When As1 Mg3 Ni2 (space group Fd-3m) is calculated with DFT (r2SCAN), the magnetic moment is 0.0 Bohr magnetons per atom.